{"compound": "non-crystalline InGaZnO4", "system": "O atom (bonded to 1 In and 2 Ga at 1.84 to 2.16 Å), defect-free quenched configuration #6", "method": "HSE06 on r2SCAN geometries", "remark": "such values missed their lab check; a learned potential made the glass", "¹⁷O C_Q [MHz]": 4.08}